| Compound | System | Theory | Remark | e²qQ/h for ⁶⁹Ga [MHz] | Quadrupole asymmetry parameter | Integrated spin magnetization in the atom's Voronoi volume [electrons] | Spin-up minus spin-down p occupation in the atom's PAW sphere [electrons] | Integrated d spin density inside the atomic PAW sphere [electrons] |
|---|---|---|---|---|---|---|---|---|
| α-gallium nitride | defect pair of a P-for-N substitution and a P-for-N substitution, charge +1, spin 1/2, about Cs symmetry, nucleus: Ga with 4 N at 1.93 to 1.95 Å, 5.04 Å from the atom with the most spin, mean of 2 alike | HSE06 | this charge is never the stable one | -5.55 | 0.80 | 0.004 | 0.003 | 0.002 |